DFT results

With RPBE on r2SCAN geometries, we obtain for Pd migration by the vacancy mechanism in MoP (P-6m2) (on Mo's site, paired with a vacancy of Mo) (remark: not checked against measurements; a structure wasn't relaxed in its final electronic state; an upper bound; activation energies built on it missed their lab check) a migration barrier within the (001) plane of 3.74 eV, an upper bound on the migration barrier for three-dimensional diffusion of 5.02 eV and an energy of the highest solute–vacancy exchange transition state above the lowest-energy solute–vacancy pair of 0.81 eV.
Calculations on Si_Ti-V_Ti pair in Ti5Si3 (P6_3/mcm) with GGA-PBEsol (remark: the same calculation in r2SCAN missed its lab check on diffusion in compounds; a lower path may exist; the path runs obliquely to this direction) yield a migration barrier along c of 1.73 eV and a defect formation energy plus migration barrier along the c axis, stoichiometric crystal at 300 °C of 7.81 eV.
With GGA-PBEsol, we obtain for diffusion of the interstitial N in bulk tetragonal WSi2 (remark: the same calculation in r2SCAN missed its lab check) an energy barrier for migration of 0.86 eV.
With GGA-PBEsol, we obtain for diffusion of the pair of substitutional Ta and a vacancy on Si sites in bulk fluorite NiSi2 (remark: not checked against measurements) an energy barrier for migration of 1.44 eV.
Calculations on Sn migration by the interstitial mechanism in Ti3SiC2 (P63/mmc) with PBEsol on r2SCAN geometries (remark: not checked against measurements) yield a migration barrier within the (001) plane of 1.41 eV and a transition-state solution energy of Sn, highest saddle, vs. elemental bulk Sn of 2.88 eV.
Calculations on Ir diffusion via vacancies in Ru2Al3 (I4/mmm) (substituting for Al, as a complex with a vacant Al site) with RPBE on r2SCAN geometries (remark: not checked against measurements; an upper bound; activation energies built on it missed their lab check) yield a migration barrier within the (001) plane of 1.29 eV, an upper bound on the migration barrier for three-dimensional diffusion of 2.77 eV and an energy of the highest solute–vacancy exchange transition state above the lowest-energy solute–vacancy pair of 0.63 eV.
Calculations on vanadium diffusion via vacancies in TiAl3 (I4/mmm) (from substitutional V on the Al sublattice plus an Al vacancy, the most stable pair having V on an Ti site) with PBEsol on r2SCAN geometries (remark: not checked against measurements; a lower, disordered structure isn't counted; an upper bound; activation energies built on it missed their lab check) yield a migration barrier within the (001) plane of 1.20 eV, an upper bound on the migration barrier for three-dimensional diffusion of 1.52 eV and an energy of the highest solute–vacancy exchange transition state above the lowest-energy solute–vacancy pair of 0.88 eV.
Calculations on diffusion of the interstitial C in bulk Al3Sc with rev-vdW-DF2 (remark: the same calculation in r2SCAN missed its lab check) yield an energy barrier for migration of 1.77 eV.
With optB86b-vdW on r2SCAN geometries, we obtain for Sn diffusion via vacancies in NbSi2 (P6_222) (substituting for Si, as a complex with a vacant Si site) (remark: not checked against measurements; activation energies built on it missed their lab check) an energy barrier for migration parallel to [1-10] of 0.90 eV, an upper bound on the migration barrier for three-dimensional diffusion of 1.00 eV and an energy of the highest solute–vacancy exchange transition state above the lowest-energy solute–vacancy pair of 0.65 eV.
With GGA-PBEsol, we obtain for diffusion of the pair of substitutional Si and a vacancy on Ta sites in bulk WC-type TaN (remark: not checked against measurements; not relaxed in its magnetic state) an energy barrier for migration of 3.64 eV.
Calculations on diffusion of the O vacancy along the (100) twin boundary in monoclinic ZrO2 (charge 0) with HSE (remark: the same calculation in r2SCAN missed its lab check; not relaxed in its magnetic state) yield a barrier height for diffusive migration along [001] of 1.58 eV.
With PBEsol on r2SCAN geometries, we obtain for Ni diffusion via vacancies in RhSi (Pnma) (replacing rhodium, paired with a rhodium vacancy, b the shortest and c the longest axis) (remark: not checked against measurements; activation energies built on it missed their lab check) an energy barrier for migration parallel to [010] of 2.83 eV, an upper-bound migration barrier for diffusion in the (001) plane of 3.24 eV, an upper bound on the migration barrier for three-dimensional diffusion of 3.41 eV and an energy of the highest solute–vacancy exchange transition state above the lowest-energy solute–vacancy pair of 2.80 eV.